DFT results

HSE06 run on α-TeO2 (space group P41212), Pt on Te's site (remark: this charge state isn't settled) finished: Pt–O nearest-neighbour bond length for charge +4 = 1.89 Å, Pt displacement from the ideal lattice site, charge state +4 = 0.82 Å, Pt–O nearest-neighbour bond length for charge +3 = 1.89 Å, Pt displacement from the ideal lattice site, charge state +3 = 0.86 Å, Pt–O nearest-neighbour bond length for charge +1 = 1.78 Å, Pt displacement from the ideal lattice site, charge state +1 = 0.36 Å